Simulation summary

formula & case & method & remark & ¹⁷O C_Q [MHz] \\
\hline
amorphous InGaZnO4 & O atom (bonded to 1 In, 1 Ga and 1 Zn; 2.85 Å from the defect) at an O vacancy holding one H (charge +1; as H on metal; the missing O was bonded to 3 In and 1 Ga; nearest metals In at 2.1 Å, In at 2.2 Å, Ga at 2.3 Å, In at 2.3 Å and Ga at 3.3 Å) & LAK on r2SCAN geometries & such values missed their lab check; a learned potential made the glass & 5.40 \\